When C2FeO6Tl2 (space group C2/m) is calculated with r2SCAN+U+rVV10, the E above hull is 20 meV per atom, the theoretical density is 6.54 g cm⁻³ and the DFT+SOC formation energy is -1.369 eV/atom.